DFT results

According to DFT (PBEsol), randomly distributed Cu_Al substitutional defects in CuAl in C2/m, #12 (concentration 12% on the aluminum sublattice, 6.0 per 100 sites overall) has a D_calc of 5.87 g/cm³ and a (V − V_perfect)/V_perfect at equal number of lattice sites (uncertainty ≥ 0.5 pp) of -1.4 %.

At the r²SCAN+rVV10 level, wurtzite Al0.75Sc0.25N containing 16.7 at.% yttrium relative to total cations ((0001) layer biaxially strained by -3%, one Al28Sc12Y8N48 quasirandom cell, no configurational averaging) shows a density (ρ) of 3.859 g/cm³, an effective polar phonon wavenumber perpendicular to c of 577 cm-1 and an effective polar-mode frequency along the c-axis of 492 cm-1.

At the r²SCAN+rVV10 level, tetragonal (P42/nmc) HfO2 with Ce on 12.5% of the cation sites, the dopants occupying adjacent cation planes in turn, normal to the c axis of the polar phase (Hf28Ce4O64 periodic cell, no epitaxial constraint, relaxed lattice) (remark: the tetragonal cell is distorted, and is tetragonal only on average) shows a density (ρ) of 10.061 g/cm³ and an effective polar phonon wavenumber of 257 cm-1.

According to r²SCAN+rVV10, manganese-doped tetragonal Hf0.5Zr0.5O2 (space group P42/nmc) with Mn on 3.12% of its cation sites and compensating vacancies on 1.56% of its O sites (unstressed, disorder represented by a single Zr16Hf15MnO63 quasirandom cell) has a density (ρ) of 8.120 g/cm³ and an effective polar phonon wavenumber of 176 cm-1.

At the r²SCAN+rVV10 level, vacancy-compensated Sr-doped Hf0.5Zr0.5O2 (monoclinic, P21/c) with 3.12% Sr on cation sites and 1.56% vacancies on O sites (in-plane lattice fixed to the polar phase's (001) plane at -1% biaxial strain, most stable orientation of this phase, one Zr16Hf15SrO63 special quasirandom structure) shows a density (ρ) of 7.929 g/cm³ and an effective polar phonon wavenumber of 352 cm-1.

At the r²SCAN+rVV10 level, Ca and Sn co-doped wurtzite GaN (16.7% and 16.7% of cation sites, respectively) (unstressed, disorder represented by a single Ga32Ca8Sn8N48 quasirandom cell) shows a density (ρ) of 5.623 g/cm³, an effective polar phonon wavenumber perpendicular to c of 489 cm-1 and an effective polar-mode frequency along the c-axis of 448 cm-1.

According to r²SCAN+rVV10, m-HfO2 (space group P21/c) with substitutional La at 6.25% and Si at 3.12% of cation sites plus charge-compensating vacancies at 1.56% of O sites (unstressed, disorder represented by a single Hf29La2SiO63 quasirandom cell) has a density (ρ) of 9.594 g/cm³ and an effective polar phonon wavenumber of 327 cm-1.

At the r²SCAN+rVV10 level, tetragonal (P42/nmc) ZrO2 with Si on 6.25% of the cation sites, the dopants occupying adjacent cation planes in turn, normal to the c axis of the polar phase (Zr30Si2O64 periodic cell, no epitaxial constraint, relaxed lattice) shows a density (ρ) of 5.950 g/cm³ and an effective polar phonon wavenumber of 234 cm-1.

At the DFT (PBEsol) level, randomly placed interstitial O atoms in TiSi2 in Fddd (2.9 per 100 lattice sites) (remark: the interstitials may not be on their most stable site) shows a D_calc of 4.16 g/cm³ and a (V − V_perfect)/V_perfect at equal number of lattice sites (uncertainty ≥ 0.5 pp) of 1.9 %.

According to r²SCAN+rVV10, monoclinic (P21/c) HfO2 with Mo on 12.5% of the cation sites and compensating vacancies on 6.25% of the cation sites (stress-free, one quasi-random Hf26Mo4O64 cell) has a density (ρ) of 9.233 g/cm³ and an effective polar phonon wavenumber of 334 cm-1.

According to r²SCAN+rVV10, ferroelectric orthorhombic (Pca2_1) HfO2 with 6.25% uncompensated oxygen vacancies (per O site) (Hf32O60 periodic cell, no epitaxial constraint, relaxed lattice) has a density (ρ) of 10.557 g/cm³ and an effective polar phonon wavenumber of 317 cm-1.

At the r²SCAN+rVV10 level, 12.5 cat.% Y + 6.25 cat.% Ti co-doped tetragonal Hf0.5Zr0.5O2 (P42/nmc) with compensating O vacancies on 3.12% of O sites (unstressed, disorder represented by a single Hf13Zr13Y4Ti2O62 quasirandom cell) (remark: the tetragonal cell is distorted, and is tetragonal only on average) shows a density (ρ) of 7.629 g/cm³ and an effective polar phonon wavenumber of 238 cm-1.

According to r²SCAN+rVV10, vacancy-compensated Dy-doped ZrO2 (monoclinic, P21/c) with 12.5% Dy on cation sites and 3.12% vacancies on O sites (unstressed, disorder represented by a single Zr28Dy4O62 quasirandom cell) has a density (ρ) of 6.092 g/cm³ and an effective polar phonon wavenumber of 336 cm-1.

At the r²SCAN+rVV10 level, wurtzite GaN with In on 16.7% of the cation sites ((0001) film at +1% biaxial strain, one quasi-random Ga40In8N48 cell) shows a density (ρ) of 6.260 g/cm³, an effective polar phonon wavenumber perpendicular to c of 522 cm-1 and an effective polar-mode frequency along the c-axis of 502 cm-1.

According to r²SCAN+rVV10, ZrO2 in the monoclinic P21/c phase, La substituting on 6.25% of cation sites and H on 3.12% of anion sites (unstressed, disorder represented by a single Zr30La2O62H2 quasirandom cell) has a density (ρ) of 5.852 g/cm³ and an effective polar phonon wavenumber of 343 cm-1.

According to r²SCAN+rVV10, wurtzite Al0.75Sc0.25N containing 2.08 at.% boron relative to total cations (unstressed, disorder represented by a single Al35Sc12BN48 quasirandom cell) has a density (ρ) of 3.375 g/cm³, an effective polar phonon wavenumber perpendicular to c of 620 cm-1 and an effective polar-mode frequency along the c-axis of 516 cm-1.

At the r²SCAN+rVV10 level, polar orthorhombic (Pca21) ZrO2 with Al on 6.25% of the cation sites and Ta on 6.25% of the cation sites ((001) film at -2% biaxial strain, one quasi-random Zr28Al2Ta2O64 cell) shows a density (ρ) of 6.369 g/cm³ and an effective polar phonon wavenumber of 321 cm-1.

According to r²SCAN+rVV10, wurtzite AlN containing 41.7 at.% scandium relative to total cations (unstressed, disorder represented by a single Al28Sc20N48 quasirandom cell) has a density (ρ) of 3.414 g/cm³, an effective polar phonon wavenumber perpendicular to c of 603 cm-1 and an effective polar-mode frequency along the c-axis of 467 cm-1.

According to r²SCAN+rVV10, polar orthorhombic (Pca21) HfO2 with Sn on 3.12% of the cation sites (stress-free, one quasi-random Hf31SnO64 cell) has a density (ρ) of 10.464 g/cm³ and an effective polar phonon wavenumber of 311 cm-1.

According to r²SCAN+rVV10, tetragonal (P42/nmc) HfO2 with Y on 6.25% of the cation sites and compensating vacancies on 1.56% of the O sites (clamped to the polar phase's (001) plane at +3% biaxial strain, in its own lowest orientation, one quasi-random Hf30Y2O63 cell) (remark: the tetragonal cell is distorted, and is tetragonal only on average) has a density (ρ) of 9.624 g/cm³ and an effective polar phonon wavenumber of 251 cm-1.

At the r²SCAN+rVV10 level, Ge-doped monoclinic ZrO2 (P21/c) with 6.25% of cation sites substituted (in-plane lattice fixed to the polar phase's (111) plane at +3% biaxial strain, most stable orientation of this phase, one Zr30Ge2O64 special quasirandom structure) shows a density (ρ) of 5.908 g/cm³ and an effective polar phonon wavenumber of 334 cm-1.

According to r²SCAN+rVV10, ZrO2 in the monoclinic P21/c phase, Sc substituting on 6.25% of cation sites and F on 3.12% of anion sites (unstressed, disorder represented by a single Zr30Sc2O62F2 quasirandom cell) has a density (ρ) of 5.710 g/cm³ and an effective polar phonon wavenumber of 350 cm-1.

At the r²SCAN+rVV10 level, vacancy-compensated Al-doped ZrO2 (monoclinic, P21/c) with 6.25% Al on cation sites and 1.56% vacancies on O sites (in-plane lattice fixed to the polar phase's (001) plane at -3% biaxial strain, most stable orientation of this phase, one Zr30Al2O63 special quasirandom structure) shows a density (ρ) of 5.884 g/cm³ and an effective polar phonon wavenumber of 366 cm-1.

At the r²SCAN+rVV10 level, La,Ta-codoped polar orthorhombic HfO2 (Pca2₁) with 6.25% La and 6.25% Ta on the cation sites ((001) layer biaxially strained by -2%, one Hf28La2Ta2O64 quasirandom cell, no configurational averaging) shows a density (ρ) of 10.513 g/cm³ and an effective polar phonon wavenumber of 313 cm-1.

According to r²SCAN+rVV10, m-phase HfO2 (P21/c), uncompensated V_O site fraction 1.56% (epitaxially constrained to the polar phase's +2% biaxially strained (001) plane, in its own most stable orientation, Hf32O63 cell) has a density (ρ) of 10.138 g/cm³ and an effective polar phonon wavenumber of 349 cm-1.

According to DFT (PBEsol), the amorphous phase of Ru2Si (melted and then quenched) (remark: a learned potential made the glass) has a mass density (ρm) of 9.57 g/cm³ and a volume change from the Pnma crystal with as many atoms (uncertain by 0.5 points or more) of 3.6 %.

According to rev-vdW-DF2, solid In(C12H22N3)(Me)2 (C12H22N3 has SMILES CN(C)Cc1ccc(CNC(C)(C)C)[n-]1) (hypothetical molecular crystal isostructural with its aluminum counterpart, space group P21/c, 4 formula units per primitive cell) (remark: the real compound may be bridged, and far less volatile) has a mass per unit volume of 1.431 g/cm³ and a length of the unique-axis lattice vector of 11.146 Å.

According to DFT (PBEsol), randomly distributed Mo vacancies in dimolybdenum nitride in I4_1/amd, #141 (concentration 9% on the molybdenum sublattice, 6.2 per 100 sites overall) (remark: the perfect host distorts too; even the perfect host changes shape in PBEsol, so it may not keep this structure) has a D_calc of 8.99 g/cm³ and a (V − V_perfect)/V_perfect at equal number of lattice sites (uncertainty ≥ 0.5 pp) of -2.7 %.

According to DFT (PBEsol), randomly distributed H_C substitutional defects in tantalum carbide in Fm-3m, #225 (concentration 24% on the carbon sublattice, 12.0 per 100 sites overall) has a D_calc of 14.7 g/cm³ and a (V − V_perfect)/V_perfect at equal number of lattice sites (uncertainty ≥ 0.5 pp) of -2.1 %.

At the r²SCAN+rVV10 level, polar orthorhombic (Pca21) ZrO2 with Ba on 3.12% of the cation sites and compensating vacancies on 1.56% of the O sites (stress-free, one quasi-random Zr31BaO63 cell) shows a density (ρ) of 6.025 g/cm³ and an effective polar phonon wavenumber of 300 cm-1.

At the r²SCAN+rVV10 level, C-doped monoclinic HfO2 (P21/c) with 3.12% of cation sites substituted (unstressed, disorder represented by a single Hf31CO64 quasirandom cell) shows a density (ρ) of 9.922 g/cm³ and an effective polar phonon wavenumber of 353 cm-1.

According to r²SCAN+rVV10, polar orthorhombic (Pca21) Hf0.5Zr0.5O2 with Al on 6.25% of the cation sites and compensating vacancies on 1.56% of the O sites ((001) film at +2% biaxial strain, one quasi-random Hf15Zr15Al2O63 cell) has a density (ρ) of 7.755 g/cm³ and an effective polar phonon wavenumber of 270 cm-1.